Simulation summary

Crystal; Space group; System; Method; Remark; Result
Hf₃TiAs₄ (112̄0) surface; P3m1, No. 156; 9.3 Å slab; HSE06; doubtful: it includes the strain energy of another functional's geometry; E_surf 1.56 J/m2
Cs₂CuAuI₆ (100) surface; I4/mmm, No. 139; 16.1 Å slab; PBEsol; -; computed lowest direct band-gap energy E_dir 0.813 eV